First-principles data

## MgTiRh2 (Fm-3m, #225)
isotropic Eliashberg theory in PBEsol results
superconducting temperature by isotropic Eliashberg theory: 0.0 K

## Cs4CdP2 (R-3m, #166)
hybrid DFT (HSE06) results
calculated band gap: 1.39 eV

## Ba2CaH2Te2 (I4/mmm, #139)
DFT (r2SCAN) results
volume: 30.3 Å³/atom

## BaPtSn3 (I4mm, #107)
PBEsol, quasi-harmonic to first order results
mean linear thermal expansion at 300 K by PBEsol: 12.5 10⁻⁶/K
mean linear thermal expansion from 300 to 1000 K by PBEsol: 12.9 10⁻⁶/K
mean Grüneisen parameter at 300 K by PBEsol: 1.69
thermal pressure coefficient at 300 K by PBEsol: 2.60 MPa/K

## AlBrCl4 (P2/c, #13)
rev-vdW-DF2 results
density: 2.65 g/cm³

## PdGeS (R3, #146)
DFT (r2SCAN) results
calculated least direct gap: 0.99 eV

## Ca2AuIn (P4/mmm, #123)
DFT (r2SCAN) results
width of the hyperbolic range of photon energy: 0.00 eV
chroma C*: 12
lightness L*: 79
redness a*: 5
yellowness b*: 11
least plasma energy over polarisations: 4.83 eV

## CsCuO (Cmcm, #63)
rev-vdW-DF2 results
net moment: 0.00 μB/atom

## KLi2Pd2 (P4/nmm)
DFT (r2SCAN) results
energy of formation: -0.24 eV/atom

## HgSO4 (mercuric sulfate) (Pmn21, #31)
r²SCAN+D4 results
density: 6.48 g/cm³
energy above competing phases: -74 meV/atom
experiment: density = 6.47 g/cm³

## La2ThBe3Si3 (I41md)
r²SCAN+rVV10 results
energy of formation: -0.60 eV/atom

## Sc2B (R-3m, #166)
DFT (r2SCAN) results
share of sunlight that a flat surface absorbs: 49 %
plasmonic quality −ε1/ε2 at 633 nm: 0.13
reflectance at 633 nm: 49 %
contrast of the reflectance between polarisations at 633 nm: 6 points
ratio of the second-greatest to the greatest of the three principal plasma energies: 1

## Zr2Nb3 (I4/mmm), wavelength: 633, thickness: 10
DFT (PBE) results
chroma C*: 2
share of sunlight that a flat surface absorbs: 31 %
share of daylight that a film 10 nm thick passes: 27 %
width of the hyperbolic range of photon energy: 0.00 eV

## TlSb2O3I (R3, #146)
r²SCAN with spin-orbit coupling results
share of the conduction edge's spins on one axis in r2SCAN: 100 %
spin splitting at the conduction edge in r2SCAN: 334 meV
share of the valence edge's spins on one axis in r2SCAN: 50 %
spin splitting at the valence edge in r2SCAN: 5 meV
linear coefficient of the conduction edge's spin splitting in r2SCAN: 1.22 eV Å

## CrSeCl (Pmmn, #59)
DFT (r2SCAN) results
remark: the magnetic order is undecided
net moment: 1.00 μB/atom

## MoSe2O7 (P1, #1)
DFT (r2SCAN) results
energy of formation: -1.21 eV/atom